Compound & Space group & Case & measured & Method & Remark & Result \\
\hline
NiY2Si3 & P6/mmm & neutral boron interstitial defect, 24-atom supercell, referenced to the pure elements & - & HSE06 & doubtful: it includes the strain energy of another functional's geometry & formation enthalpy 1.50 eV \\
AuScBa & P4/nmm & - & - & HSE06 & - & near-Fermi-level density of states (DOS, window half-width ≈ 0.2 eV) 1.284 states/eV per atom \\
NiB & C2/c & neutral H interstitial, 32-atom cell, B-rich & - & MS-PBEl & doubtful: it includes the strain energy of another functional's geometry & formation enthalpy 1.37 eV \\
ZrCuF6 & C2/m & (0 0 1)-oriented surface, slab thickness = 12.4 Å & - & PBEsol & - & WF 7.90 eV \\
NbHf2C3 & I4/mmm & (0 0 1)-oriented surface, slab thickness = 6.8 Å & - & LDA & - & WF 3.83 eV \\
BaPtZn & P-6m2 & (11-20) surface, 8.8 Å film & - & r²SCAN & - & surface energy per unit area 0.73 J/m2 \\
ZnCuPt2Sc4 & R-3m & (11-20)-oriented surface, slab thickness = 4.6 Å & - & PBEsol & - & surface energy per unit area 1.32 J/m2 \\
ordered LaCsSe0.25S0.75Te & R3m & - & - & HSE06 & - & computed band-gap energy 2.31 eV \\
VO & P4/nmm & - & - & PBEsol+U & - & near-Fermi-level density of states (DOS, window half-width ≈ 0.2 eV) 0.622 states/eV per atom; avg. Fermi velocity v_F 4.120 10⁵ m/s \\
Ga2MgTe4 & C2 & - & - & r²SCAN & - & average electron effective mass 0.40 mₑ \\
ordered Ga0.5Al0.5Te0.5Se0.5 & P3m1 & neutral selenium vacancy (site 1 of 4), cell size N_atoms = 48 & - & rVV10 & - & computed width of the largest electronic gap close to E_F 0.321 eV; computed gap between the highest occupied and lowest unoccupied levels 0.321 eV \\
Zr6C2N & P-31m & substitutional niobium impurity at the zirconium site, substitution level 1/18 & - & GAM & doubtful: it includes the strain energy of another functional's geometry & substitution energy 0.39 eV \\
stibnite Sb2S3 & Pnma & substitutional platinum impurity at the antimony site (3-fold site), substitution level 1/16 & undoped Sb2S3 (stibnite, Pnma): band gap 1.72 eV & r2SCAN+rVV10 & - & computed width of the largest electronic gap close to E_F 1.119 eV; computed gap between the highest occupied and lowest unoccupied levels 0.000 eV \\
In3Ca2 & Fdd2 & substitutional zinc impurity at the indium site (site 1 of 2), substitution level 1/18 & - & vdW-DF-cx & doubtful: it includes the strain energy of another functional's geometry & substitution energy 0.65 eV \\
Al2Zn9Y3 & C2/m & neutral zinc vacancy (8-fold site), 28-atom supercell, referenced to the pure elements & - & r²SCAN & - & formation enthalpy 1.84 eV \\
NiLaSi2 & R-3m & (11-20)-oriented surface, slab thickness = 7.8 Å & - & HSE06 & - & WF 3.62 eV \\
TaCs3O4 & I-42m & (1 0 0)-oriented surface, slab thickness = 12.2 Å & - & r2SCAN+D3(BJ)-ATM & - & surface energy per unit area 0.28 J/m2 \\
ordered Sc3In0.5Ga0.5 & P4/mmm & substitutional silicon impurity at the gallium site, substitution level 1/4 & - & HSE06 & - & near-Fermi-level density of states (DOS, window half-width ≈ 0.4 eV) 1.063 states/eV per atom \\
Pt2VMoSe8 & P2 & free-standing 2D crystal, number of layers: 1 & - & r²SCAN & doubtful & E_vac − E_VBM 5.13 eV \\
GaFeMn2C & P4/mmm & - & - & r²SCAN & - & unit cell dimension a 4.010 Å; c-axis length 3.735 Å \\
Ru2Ir2Co & R3m & - & - & MACE-MPA-0 (machine-learned potential) & - & c44 168.2 GPa; ν_VRH 0.247; longitudinal wave speed c_L in a polycrystal 6.088 km/s; transverse acoustic velocity v_T in polycrystalline form 3.527 km/s; Debye characteristic temperature from elastic data 487.4 K \\
anticotunnite Li2O & - & (0 1 0)-oriented surface, slab thickness = 7.7 Å & - & HSE06 & - & CBM depth below vacuum 0.94 eV \\
Pd5FeSb & P4/mmm & substitutional cobalt impurity at the iron site, substitution level 1/4 & - & PBEsol & - & substitution energy 0.67 eV \\
Pt2PdNi5 & R3m & Co substituting for Ni (site 4 of 5), 20% Co & - & PBEsol & - & near-Fermi-level density of states (DOS, window half-width ≈ 0.4 eV) 1.346 states/eV per atom; spin polarisation in the vicinity of the Fermi level -59.76 %; net spin magnetic moment per cell 5.275 μB; maximum spin magnetic moment on a single atom 1.884 μB \\
SbSeCl & P2_1/m & neutral selenium vacancy, 24-atom supercell, referenced to the pure elements & - & rev-vdW-DF2 & doubtful: it includes the strain energy of another functional's geometry & formation enthalpy 1.17 eV \\
BiSbGa2O6 & Cm & - & - & rSCAN & - & average electron effective mass 0.44 mₑ \\
Al2MoNb3C2 & P3m1 & substitutional chromium impurity at the niobium site (site 1 of 3), substitution level 1/12 & - & rev-vdW-DF2 & - & near-Fermi-level density of states (DOS, window half-width ≈ 0.4 eV) 0.452 states/eV per atom \\
W5V2 & - & thin (001)-oriented layer, approx. thickness: 14 Å, orientation: {310} (parent cubic basis), substitution: Ta for outermost W & - & PBEsol & - & near-Fermi-level density of states (DOS, window half-width ≈ 0.2 eV) 0.758 states/eV per atom \\
ordered Mg0.5Zn0.5Se & Cm & (10-10) biaxial strain ε = +0.8% (a {211} plane of the underlying cubic structure) & - & PBEsol & - & unit cell dimension a 7.013 Å; b-axis lattice constant 4.112 Å; c-axis length 13.75 Å \\
Pt3Si & Pnma & - & - & HSE12s & - & near-Fermi-level density of states (DOS, window half-width ≈ 0.4 eV) 0.219 states/eV per atom \\
Cu3YMg3 & P6_3/m & (0001)-oriented surface, slab thickness = 6.5 Å & - & r²SCAN & - & ⟨d_NN⟩ 2.649 Å; height difference between the highest and lowest nuclei in the film 4.671 Å; separation of the closest pair of atoms 2.569 Å \\
AlGa3In3P7 & R3m & substitutional zinc impurity at the indium site (site 3 of 3), substitution level 1/9 & - & HSE06 & - & substitution energy 0.76 eV \\